First-principles data

Crystal; Symmetry; Case; Theory; Remark; Result
formation of the OH⁻ fragment ion from gas-phase GeO(OH)⁻ by neutral loss of GeO; -; -; ωB97M-V//ωB97X-D3(BJ); not checked against measurements; E_diss at 0 K 2.88 eV
clean Si(111)-2×2 with adatoms; -; band of the antisymmetric deformation of SiH3 bonded to Si (2 modes per cell) at the reacting site after the step Si2H6(g) → Si2H5* + H* (at an adatom and the nearest rest atom (bare Si and bare Si)), 1.5 nm² supercell; rev-vdW-DF2; the product may have lower forms; harmonic vibrational frequency (intensity-weighted average) 900 1/cm
low-density amorphous structure of InGaZnO4 at 4.75 grams per cubic centimetre; -; "Ga atom (bonded to 4 O; 3.26 Å from the defect) at interstitial H (charge -1; as H on metal; nearest metals Zn at 1.7 Å, In at 2.1 Å, Zn at 2.9 Å, In at 2.9 Å and Ga at 3.3 Å)"; r²SCAN; "not checked against measurements; a learned potential made the glass; usually not the lowest form at this charge; without the cell's charged background, about 0.2 eV higher per unit of positive charge; with the core hole its sign may differ"; "initial-state Ga 1s binding energy relative to the average for gallium in the defect-free film -0.13 eV; Ga 1s binding energy shift in the initial-state approximation, relative to the same atom without the defect -0.13 eV"
reaction tmeda* → CH3N(CH3)CH2CHN(CH3)CH3* + H* on Ni(111); -; tmeda: tetramethylethylenediamine; optB88-vdW//rev-vdW-DF2; the same calculation in rev-vdW-DF2 missed its lab check; "activation barrier relative to the adsorbed reactant 0.66 eV; E_TS − E(gas-phase reactant) -1.08 eV"
gas-phase dissociative ionization e⁻ + IrCp(CNMe) → Ir(CNMe)⁺ + Cp + 2 e⁻; -; CNMe: methyl isocyanide; PBE0-D3(BJ)//ωB97X-D3(BJ); "not checked against measurements; a ground state's spin is unsure"; thermochemical onset at 0 K 10.47 eV
cleavage of the CI2–I bond in gas-phase CI3; -; -; r²SCAN-D4//ωB97X-D3(BJ); not checked against measurements; D_0 1.96 eV
dehydrated a-SiO2 (strained, exposed Si sites, 1.4 free OH nm⁻²); -; F atom (bonded to Si of the surface) of reacted SiF4 (split into F3Si (on O) and F (on Si)), at a coverage of 0.69/nm²; r²SCAN+rVV10; "one small patch, and a learned potential made the glass; the surface is metastable, as it has a lower form; other products may be lower"; "interatomic distance of the F-Si bond (adsorbate to substrate) 1.57 Å; height above the topmost non-hydrogen atom of the adsorbate-free surface -0.1 Å"
monoclinic HfO2; P21/c; interstitial O, net spin 0 μB at charge +2 and 1 μB at charge +1; r²SCAN; "one charge would lose its carrier to a band; from an extrapolated curve; such barriers missed their lab check, and real ones can be far lower"; classical electron trapping barrier from configuration-coordinate potential energy curves, defect charge +2 before capture 0.16 eV
amorphous In-Ga mixed oxide with a molar In-to-Ga ratio of 1:1; -; O atom (bonded to 3 In and 1 Ga at 1.85 to 2.24 Å), melt-quench model no. 1, without defects; r²SCAN with semicore states; "such values missed their lab check; a learned potential made the glass"; ¹⁷O quadrupolar coupling constant C_Q 4.58 MHz
bare Ru(0001) vs. a-SiO2 (4.1 OH/nm²); -; "initial uptake of (1,3-cyclohexadiene)(p-cymene)ruthenium after the inhibitor acetylacetone (enol) (100 Pa; a layer with a one-molecule gap in each cell wherever it stays), precursor partial pressure 10 Pa"; transition-state theory on r²SCAN+rVV10 (no better than guessing on published processes); "this method missed its lab check on sticking probabilities; first steps on ideal surfaces, not a film's selectivity; one patch of a glass that a learned potential made; the limits are for a further step that takes 1 s or no time; the slab has a lower form; this approach missed its lab check on selectivity; uptake on Ru(0001) is rough; uptake on SiO2 may be too low"; "minimum log10 ratio of the uptake rate on Ru(0001) to that on SiO2 at 150 °C -0.5; minimum log10 ratio of the uptake rate on Ru(0001) to that on SiO2 at 250 °C -0.4; minimum log10 ratio of the uptake rate on Ru(0001) to that on SiO2 at 350 °C -0.3; maximum log10 ratio of uptake rates, Ru(0001) over SiO2, at 150 °C (upper bound) 5.3; maximum log10 ratio of uptake rates, Ru(0001) over SiO2, at 250 °C (upper bound) 6.9; maximum log10 ratio of uptake rates, Ru(0001) over SiO2, at 350 °C (upper bound) 8.0"
the transition state of the gas-phase oxidative addition Rh(CH2CHCH2)(CO)2 + HI → RhH(CH2CHCH2)I(CO)2; -; singlet path; ωB97X-D3(BJ); -; "interatomic distance R(I-H) of the cleaving bond 1.86 Å; Mayer bond order of the scissile iodine–hydrogen bond 0.52; Rh-I distance (forming bond) 2.84 Å; Mayer bond order between the bond-forming Rh and I atoms 0.56; Rh-H distance (forming bond) 1.67 Å; Mayer bond order between the bond-forming Rh and H atoms 0.43"
the reaction iPr-amd* → CH3CH(CH3)NC(CH2)NCH(CH3)CH3* + H* on Si-terminated NiSi2(111); -; iPr-amd: N,N'-diisopropylacetamidinate; harmonic transition-state theory on r²SCAN+rVV10//rev-vdW-DF2; the same calculation in rev-vdW-DF2 missed its lab check on barriers; "200 °C forward rate constant, log10(k/s⁻¹) 5.3; 300 °C forward rate constant, log10(k/s⁻¹) 6.6; 400 °C forward rate constant, log10(k/s⁻¹) 7.5; log10 of the reverse rate constant in s⁻¹ at 300 °C, per site at unit coverages 3.9"
amorphous Al2O3 with 7.2 OH per nm²; -; "reaction MoCl5 → MoCl4* + Cl* at a full inhibitor layer of pivalic acid (bound by tBuCOOH + OH* → C5H9O2* + H2O; 3.6 per nm²), less one molecule per cell,, 1.11 nm² cell, gas at 10 Pa"; transition-state theory on optB88-vdW//r²SCAN+rVV10; "not checked against measurements; a surface atom is drawn up, over an unknown barrier; from a constrained structure, not a true saddle; in the adsorbed product the ligand only bridges to the surface; one patch of a glass that a learned potential made; other bonds change too; the constraint may raise the top; the slab has a lower form; with estimated vibrations"; "log10 of the site-normalised net rate (s⁻¹) at 250 °C, parallel reactions not considered -1.3; log10 of the site-normalised net rate (s⁻¹) at 400 °C, parallel reactions not considered -1.5; log10 of the site-normalised net rate (s⁻¹) at 550 °C, parallel reactions not considered -1.9"
gas-phase dissociation NiF(dmamp)⁻ → Ni(dmamp)⁻ + F; -; dmamp: 1-dimethylamino-2-methyl-2-propoxo; ωB97M-V//ωB97X-D3(BJ); "not checked against measurements; a ground state's spin is unsure"; E_diss at 0 K 5.86 eV
the aqueous cleavage of the Nb-O bond of NbO(OH)2-ONbO(OH)2 (a cluster model of Nb2O5) by H3PO4; -; 3 further explicit waters, etchant at 1 mol/L, a path on which the metal first binds the new group; PBE0-D3(BJ)/SMD//B3LYP-D4; "this method missed its lab check; the change with temperature is unreliable; rough, as its top isn't a saddle; the metal has fewer neighbors than in many solids, so may react far more easily than its film; the metal may hold too few waters; ωB97M-V's barriers on metals are below measured ones; forms with a further bridge, which can be much lower, were left out"; "log10(k_Eyring/s⁻¹) per bond at 80 °C with 1 mol/L etchant 7.0; log10(k_Eyring/s⁻¹) per bond at 160 °C with 1 mol/L etchant 8.0"
amorphous Ga2O3; -; O atom (neighbours Ga at 1.86 Å (which has 4 O), Ga at 1.89 Å (5 O), Ga at 2.09 Å (5 O)), quenched structure 3, no defects, broadening of 1 eV, energy axis shifted so the ZnO peak matches experiment; r²SCAN with a full core hole; "such values missed their lab check; a learned potential made the glass"; "O K-edge onset energy (σ = 0.25 Mb) 532.54 eV; O K-edge XAS centroid (528–548 eV) 538.57 eV; 1st peak energy in O K-XANES (of 2 peaks) 534.2 eV; O K-edge XAS peak position (peak 2 of 2) 537.9 eV"
the gas-phase dissociative electron attachment e⁻ + CH2Cl2 → CH2Cl⁻ + Cl; -; -; CCSD(T)//ωB97X-D3(BJ); not checked against measurements; thermochemical onset at 0 K 2.65 eV
cubic diamond (carbon); -; V_C, q = +2, n_def = 1 × 10²⁰ cm⁻³, no scattering by free carriers; PBEsol (partly with r²SCAN force constants) + T-matrix and Boltzmann transport; "the same calculation in r2SCAN missed its lab check on dopants that give free carriers; from a small supercell, whose images affect the defect strongly; a lower structure may have been missed; this charge state may not be the stable one"; "phonon thermal conductivity k_ph at 300 K for a Casimir length of 20 nm 59.2 W m⁻¹ K⁻¹; phonon thermal conductivity k_ph at 300 K for a Casimir length of 100 nm 146 W m⁻¹ K⁻¹; phonon thermal conductivity k_ph at 300 K for a Casimir length of 1000 nm 297 W m⁻¹ K⁻¹"
Pt(MeCp)Me3 adsorbed on Ge(100)-(2×1), with one H on each dimer atom; -; not dissociated, surface concentration 0.78E14 cm-2; HSE06-D3//r²SCAN+rVV10; not checked against measurements; adsorbate binding energy E_b (more negative = stronger binding) -0.71 eV
gaseous MoCl(PMe3)2⁻; -; triplet, anion of: chlorobis(trimethylphosphine)molybdenum; PBE0-D3(BJ)//ωB97X-D3(BJ); the singlet is spin-contaminated, so the true gap is probably about twice this; ΔE_elec(singlet − triplet) 0.21 eV
CCHCHC_ad → 2 CHC_ad on Al/Ir-terminated IrAl(110); -; -; harmonic transition-state theory on optB88-vdW//rev-vdW-DF2; the same calculation in rev-vdW-DF2 missed its lab check on barriers; "200 °C forward rate constant, log10(k/s⁻¹) -4.4; 300 °C forward rate constant, log10(k/s⁻¹) -1.2; 400 °C forward rate constant, log10(k/s⁻¹) 1.0; log10 of the reverse rate constant in s⁻¹ at 300 °C, per site at unit coverages 3.7"
one tantalum atom on an unsupported hexagonal BN monolayer with a 21.8° tilt boundary of five- and seven-membered rings, with N-N bonds; -; -; RPBE on r²SCAN+rVV10 geometries; the same calculation in r2SCAN+rVV10 missed its lab check; "E_ads at the most favorable site, referenced to the isolated atom, positive for binding 4.64 eV; saddle-point energy for passing through, measured from the free-atom limit 0.73 eV; most favorable site energy, adatom on the perfect sheet as reference -4.54 eV; E_TS for penetration vs. adatom on the pristine sheet 0.83 eV"
ligand-exchange pathway from SiH3N(CH3)2 + SiH2I2 to SiH3I + SiH2IN(CH3)2 in the gas phase; -; -; ωB97M-V//ωB97X-D3(BJ); -; "Eckart κ(T) for the highest transition state at T = 100 °C 1; Eckart κ(T) for the highest transition state at T = 200 °C 1; Eckart κ(T) for the highest transition state at T = 300 °C 1; Eckart κ(T) for the highest transition state at T = 400 °C 1"
B33 HfPt; Cmcm; r2SCAN structure, axes a < c < b; r²SCAN; the lattice has imaginary phonons at 295 K in one or more functionals; "specific Sharvin conductance, (001) plane 0.367 ×10¹⁵ S/m²; specific Sharvin conductance, (100) plane 0.501 ×10¹⁵ S/m²; specific Sharvin conductance, (010) plane 0.387 ×10¹⁵ S/m²; specific Sharvin conductance, (110) plane 0.495 ×10¹⁵ S/m²; specific Sharvin conductance, (101) plane 0.491 ×10¹⁵ S/m²; specific Sharvin conductance, (011) plane 0.372 ×10¹⁵ S/m²"